Computed values

compound; space group; case; experiment; method; E_vac − EF [eV]
CdI2-type PdTe2 (10-10); -; t_film = 10.5 Å; -; optB88-vdW; 4.85
GaCo; -; slab cut parallel to the (110) plane, ca. 12 Å thick, outermost gallium exchanged for hafnium; -; PBE; 4.16
2H-Ag (0001); -; t_film = 12.0 Å; Ag (phase not stated): work function = 4.5 eV (W0 in W = W0 + alpha T, extrapolated to 0 K, thermionic emission); WC; 4.59
NbP (110); I4_1md, No. 109; t_film = 8.2 Å; -; PBE; 4.01